crystal & symmetry & system & functional & remark & result \\
\hline
SrCa$_3$Ge$_2$O$_8$ & Pm & at the lattice parameters of SrCa$_3$Sn$_2$O$_8$ & r2SCAN & - & calculated minimum direct band gap 2.901 eV \\
Si3C & Imm2 & - & r²SCAN+SOC & - & formation enthalpy 0.5 eV atom⁻¹ \\
Ca4PBiBr2 & No. 10 & - & PET-OMAD-S (machine-learned potential) & - & shear modulus (VRH average) 16.70 GPa; Young's modulus E in the Hill approximation 42.31 GPa; Poisson's ratio (Voigt–Reuss–Hill average) 0.267; longitudinal acoustic velocity (polycrystalline average) 3.614 km/s; transverse wave speed c$_T$ in a polycrystalline solid 2.039 km/s; θ$_D$ from elastic constants 219.9 K \\
BaMgF$_2$ & R-3m & - & r2SCAN & - & volumetric mass density 3.543 g/cm^3; ⟨d$_{NN}$⟩ 2.159 Å; a-axis lattice constant 4.304 Å; c 17.49 Å; average distance from the Mg site to its 2 nearest neighbors 1.995 Å \\
HfPtS$_4$ & P-3m1 & +2% biaxial strain parallel to (0001), zero out-of-plane strain & HSE06+D3 & - & frequency of the lowest Γ-point optical mode (negative values denote imaginary frequencies) 20.50 cm-1 \\
Cs4Sr4AsPBi2 & I4mm & - & HSE06 & doubtful: it includes the strain energy of another functional's geometry & Cs$_2$Sr$_2$AsBi–Cs$_2$Sr$_2$PBi mixing energy (P4mm endmembers as reference) -0.251 meV/atom \\
NiWSe$_4$ & P2/c & - & r2SCAN & without LO-TO splitting & highest phonon wavenumber at q = 0 (without LO–TO splitting) 257 cm-1 \\
YAlO$_2$S & P4mm & - & HISS & - & calculated minimum direct band gap 5.406 eV; shear modulus (VRH average) 77.35 GPa; Young's modulus E in the Hill approximation 194.8 GPa; second-order elastic constant C$_{11}$ 268.6 GPa; second-order elastic constant C$_{12}$ 117.1 GPa; second-order elastic constant C$_{13}$ 67.72 GPa \\
Zr$_2$VMo$_2$ & R-3m & - & PBEsol & - & second-order elastic constant C$_{33}$ 240.7 GPa; second-order elastic constant C$_{44}$ 57.27 GPa; Poisson's ratio (Voigt–Reuss–Hill average) 0.393; longitudinal acoustic velocity (polycrystalline average) 4.986 km/s; transverse wave speed c$_T$ in a polycrystalline solid 2.097 km/s; θ$_D$ from elastic constants 274.8 K \\
BaHfSb$_2$ & R-3m & - & r2SCAN & - & formation enthalpy -0.9 eV atom⁻¹ \\
NbRhPtZn & I-4m2 & - & r2SCAN & - & average volume per atom 15 Å³ per atom \\
NbRu$_3$ & P6$_3$/mmc & - & PBEsol & - & formation enthalpy -0.1 eV atom⁻¹ \\